{"compound": "Al2Si2O7", "space_group": "No. 15", "system": "interstitial hydrogen (H_i)", "method": "derived from the study of a defect (r²SCAN, against HSE06's band edges), and from the study of self-trapping (r²SCAN, with the carrier's self-interaction removed)", "reaction energy for replacement of a hole by a proton [eV]": -1.28}
{"compound": "gamma-TeO2", "method": "derived from the study of a defect (r²SCAN, against HSE06's band edges), and from the study of self-trapping (r²SCAN, with the carrier's self-interaction removed)", "reaction energy for replacement of a hole by a proton [eV]": -1.34}
{"compound": "NbLiCs2O4", "space_group": "No. 36", "system": "interstitial hydrogen (H_i)", "method": "derived from the study of a defect (r²SCAN, against HSE06's band edges), and from the study of self-trapping (r²SCAN, with the carrier's self-interaction removed)", "reaction energy for replacement of a hole by a proton [eV]": -1.40}
{"compound": "ordered Hf0.875Zr0.125O2", "space_group": "No. 119", "system": "interstitial hydrogen (H_i)", "method": "derived from the study of a defect (r²SCAN, against HSE06's band edges), and from the study of self-trapping (r²SCAN, with the carrier's self-interaction removed)", "reaction energy for replacement of a hole by a proton [eV]": -0.92}
{"compound": "Ca3Ta2O8", "space_group": "I41/a", "method": "derived from the study of a defect (r²SCAN, against HSE06's band edges), and from the study of self-trapping (r²SCAN, with the carrier's self-interaction removed)", "reaction energy for replacement of a hole by a proton [eV]": -1.38}
{"compound": "scheelite-type VErO4", "method": "derived from the study of a defect (r²SCAN, against HSE06's band edges), and from the study of self-trapping (r²SCAN, with the carrier's self-interaction removed)", "reaction energy for replacement of a hole by a proton [eV]": -1.44}
{"compound": "VBiPbO5", "space_group": "No. 12", "system": "interstitial hydrogen (H_i)", "method": "derived from the study of a defect (r²SCAN, against HSE06's band edges), and from the study of self-trapping (r²SCAN, with the carrier's self-interaction removed)", "reaction energy for replacement of a hole by a proton [eV]": -1.16}
{"compound": "Ca3Al3SbSi2O14", "space_group": "P321", "method": "derived from the study of a defect (r²SCAN, against HSE06's band edges), and from the study of self-trapping (r²SCAN, with the carrier's self-interaction removed)", "reaction energy for replacement of a hole by a proton [eV]": -1.29}
{"compound": "BaZn2O3", "space_group": "Immm", "method": "derived from the study of a defect (r²SCAN, against HSE06's band edges), and from the study of self-trapping (r²SCAN, with the carrier's self-interaction removed)", "reaction energy for replacement of a hole by a proton [eV]": -0.80}
{"compound": "ZrO2", "space_group": "No. 29", "method": "derived from the study of a defect (r²SCAN, against HSE06's band edges), and from the study of self-trapping (r²SCAN, with the carrier's self-interaction removed)", "reaction energy for replacement of a hole by a proton [eV]": -1.36}
{"compound": "Dy2O3", "space_group": "No. 164", "method": "derived from the study of a defect (r²SCAN, against HSE06's band edges), and from the study of self-trapping (r²SCAN, with the carrier's self-interaction removed)", "reaction energy for replacement of a hole by a proton [eV]": -0.97}
{"compound": "MgBaO2", "space_group": "No. 152", "system": "interstitial hydrogen (H_i)", "method": "derived from the study of a defect (r²SCAN, against HSE06's band edges), and from the study of self-trapping (r²SCAN, with the carrier's self-interaction removed)", "reaction energy for replacement of a hole by a proton [eV]": -0.94}
{"compound": "BaCa6O17P4", "space_group": "No. 166", "system": "interstitial hydrogen (H_i)", "method": "derived from the study of a defect (r²SCAN, against HSE06's band edges), and from the study of self-trapping (r²SCAN, with the carrier's self-interaction removed)", "reaction energy for replacement of a hole by a proton [eV]": -0.93}
{"compound": "LiRb2AsO4", "space_group": "No. 36", "method": "derived from the study of a defect (r²SCAN, against HSE06's band edges), and from the study of self-trapping (r²SCAN, with the carrier's self-interaction removed)", "reaction energy for replacement of a hole by a proton [eV]": -0.90}
{"compound": "LiRb2PO4", "space_group": "No. 36", "system": "interstitial hydrogen (H_i)", "method": "derived from the study of a defect (r²SCAN, against HSE06's band edges), and from the study of self-trapping (r²SCAN, with the carrier's self-interaction removed)", "reaction energy for replacement of a hole by a proton [eV]": -0.31}